DFT results

Formula; Space group; Theory; Result
CdGa₂Se₃S; P1; r2SCAN+rVV10; "d_NN(Ga–S) 2.29 Å; d_NN(Ga–Se) 2.41 Å; d_NN(Cd–S) 2.54 Å"
La₃Pd₆Sn₅; Pmmn; r2SCAN meta-GGA; "d_NN(Pd–Sn) 2.64 Å; shortest Pd–Pd distance 2.81 Å; d_NN(La–Pd) 3.09 Å"